Compound & Symmetry & Functional & Remark & E$_f$ [eV atom⁻¹] \\
\hline
MgIrRhAl & F-43m & DFT (LDA) & doubtful: it includes the strain energy of another functional's geometry & -0.75 \\